Calculated properties

DFT-PBEsol run on ordered CdSe0.5Te0.5 (P4/mmm) finished: density = 7.211 g/cm³, mean distance to the nearest neighbour = 2.911 Å, lattice constant a = 4.117 Å, lattice constant c = 5.860 Å, mean distance from the Cd site to its 6 nearest neighbours = 2.918 Å